gaseous WF5(SH)⁺, doublet, cation of: pentafluoro(sulfanyl)tungsten by ωB97X-D3(BJ) → largest F–W–S bond angle 179 deg
gas-phase dissociative ionization e⁻ + InMe(dmp) → In(dmp) + CH3⁺ + 2 e⁻, dmp: 3-dimethylaminopropyl by ωB97M-V//ωB97X-D3(BJ) (remark: not checked against measurements) → reaction threshold energy from thermochemistry at 0 K 11.04 eV
gas-phase reaction CrF2 → CrF + F by a collision-limit estimate on CCSD(T)//PBE0-D3(BJ) (remark: not checked against measurements; a large T1 diagnostic) → log10(k∞,max/s⁻¹) at 200 °C -40.3, log10(k∞,max/s⁻¹) at 300 °C -30.5, log10(k∞,max/s⁻¹) at 400 °C -23.6
titanium incorporated at one Sc lattice site 4.8 Å beneath the ScSi(010) surface (Sc-terminated), axes c < a < b by r2SCAN+rVV10 on rescaled rev-vdW-DF2 geometries (remark: the same calculation in rev-vdW-DF2 missed its lab check on pure metals) → Ti_Sc defect formation energy with chemical potentials from solid Ti and solid Sc 0.51 eV
gaseous tris(acetylacetonato)cobalt (Co(acac)3), O atom (bonded to C and Co; one of 6 alike), gas phase, single molecule by RPBE ΔSCF on r2SCAN+rVV10 geometries → O 1s core ionization energy (vacuum-level reference, calibrated using one measured peak) 536.52 eV, ΔBE(O 1s) vs. gas-phase H2O (reference O bonded to 2 H) -3.38 eV
intermediate for In-O bond breaking in aqueous HF etching of In2O3 (cluster model In(OH)2(H2O)-OIn(OH)2(H2O)), 3 further explicit waters, etchant at 1 mol/L, a path on which the metal first binds the new group; at this point: with the bond whole and a new group other than water on the metal by B3LYP-D4/C-PCM → distance between the central In and the leaving O 2.213 angstrom, d(In–F) of the new bond 2.095 angstrom, new bond–leaving group bond angle 176 deg
the aqueous equilibrium [MoO2(H3SiO4)(OH)(H2O)2] ⇌ [MoO3(H3SiO4)]⁻ + 2 H2O + H⁺, ligand, in any protonation state: silicate by r2SCAN-D4/SMD//B3LYP-D4 with 12 explicit outer waters (remark: the same calculation in ωB97M-V/SMD missed its lab check; the method's mean absolute error on like measurements is 2.6 log units) → pK_a at 25 °C 0.4
NiSi in Pnma, Sn-on-Si substitution (SnSi) by LAK + defect scattering theory (remark: not checked against measurements) → Tr(Δρ0)/(3c) (c → 0) 1.85 μΩ cm per at.%
hydrolytic cleavage of the yttrium–oxygen bond of the Y2O3 model compound Y(OH)F(H2O)-OY(OH)2(H2O) by H2O in an aqueous medium, hydrolysis pathway, in pure water, 3 extra water molecules treated explicitly by r2SCAN-D4/SMD//B3LYP-D4 (remark: this method missed its lab check; the metal has fewer neighbors than in many solids, so may react far more easily than its film; the metal may hold too few waters; ωB97M-V's barriers on metals are below measured ones; forms with a further bridge, which can be much lower, were left out) → Gibbs free energy barrier at 25 °C (largest rise from the reactants or any preceding minimum) 38.4 kJ/mol, log10 of the reaction rate per bond in 1/s from the Eyring equation for pure water at 25 °C 6.1
ScAl in Pm-3m, Cl-on-Sc substitution (ClSc) by PBEsol (remark: not checked against measurements; may depend on the cell's size) → formation energy relative to the most stable Cl site in the extreme Sc-rich limit, where a native defect has zero formation energy 1.89 eV, formation energy relative to the most stable Cl site in the extreme Al-rich limit, where a native defect has zero formation energy 0.00 eV, E_f − E_f,min for Cl sites at mid-range chemical potentials 0.93 eV
a-HfO2/a-In3GaZn2O8 interface with a nearby oxygen vacancy, mixed In/Zn coordination (3 In, 1 Zn), 2.8 Å inside a-In3GaZn2O8 from interface 2 by HSE06 (remark: one site in one model; one charge is only metastable; the glass itself may hold the carrier; a lower structure may be missing; this method missed its lab check) → E − EV of amorphous In3GaZn2O8 for the vertical +2 → +1 transition 2.95 eV, E_relax after vertical transition (+2 → +1) 0.65 eV, E − EV of amorphous In3GaZn2O8 for the vertical +1 → +2 transition 1.25 eV, E_relax after vertical transition (+1 → +2) 1.05 eV, ΔQ between the relaxed geometries of charge states +2 and +1 5.0 amu^½ Å
α-cristobalite SiO2(101) with 4.9 single silanols per nm², reaction Hf-O-H* + Zr(NMe2)4 → Hf-O-Zr(NMe2)3* + HNMe2 (next cycle's ligand exchange; following O-H* + HfCl4 → O-HfCl3* + HCl and then O-HfCl3* + H2O → O-HfCl2(OH)* + HCl and then O-HfCl2(OH)* + H2O → O-HfCl(OH)2* + HCl and then O-HfCl(OH)2* + H2O → O-Hf(OH)3* + HCl; the grafted Hf is bonded to one O and one OH of the surface), 1.63 nm² cell by rev-vdW-DF2//r2SCAN+rVV10 (remark: r2SCAN+rVV10 missed its lab check on barriers) → activation barrier from the adsorbed state 0.14 eV, ETS − E(separated reactants) -1.67 eV, backward barrier from the adsorbed products 0.94 eV, energetic span δE, max(Ej − Ei) with state j after state i, desorption included 1.25 eV
CF3* → CF2* + F* on Mo(110) by RPBE//rev-vdW-DF2 (remark: further bonds break past the saddle) → intrinsic activation energy of the surface step, from the adsorbed reactant 0.08 eV
underdense amorphous InGaZnO4 of density 5.53 g/cm³, O atom (bonded to 2 Ga and 1 Zn at 1.80 to 2.00 Å), melt-quench model no. 2, without defects by HSE06 on r2SCAN geometries (remark: such values missed their lab check; a learned potential made the glass) → C_Q(¹⁷O) -4.23 MHz
ZrO2:Lu (18.8 cat%) in the monoclinic P21/c phase with compensating V_O on 4.69% of sites, cell and ions relaxed to zero stress, single Zr26Lu6O61 SQS cell by HSE06 (remark: the monoclinic phase is strongly distorted) → average low-frequency dielectric constant at constant strain 19.2, lowest principal low-frequency permittivity at constant strain, electronic plus ionic 17.1, intermediate principal component of the static permittivity tensor (clamped) 19.8, largest principal static εr at constant strain 20.7
gas-phase ligand-exchange reaction TaI5 + Si2H6 → TaHI4 + SiH3SiH2I by CCSD(T)//ωB97X-D3(BJ) (remark: not checked against measurements) → heat of reaction ΔH at 298 K 23.0 kJ/mol